Cs2BiSbS4 in P3m1, 3 + 3 superlattice by PET-OMAD-S (machine-learned potential) → formation enthalpy -0.8 eV atom⁻¹
Mg₄Ru₂CuAg in P4/mmm, tetragonal, (1,1) superlattice by PET-OMAD-S (machine-learned potential) → G_H 52.95 GPa, aggregate Young's modulus Y (VRH) 135.7 GPa, elastic tensor component C11 168.1 GPa, elastic tensor component C12 54.11 GPa, elastic tensor component C13 86.97 GPa, elastic tensor component C33 137.3 GPa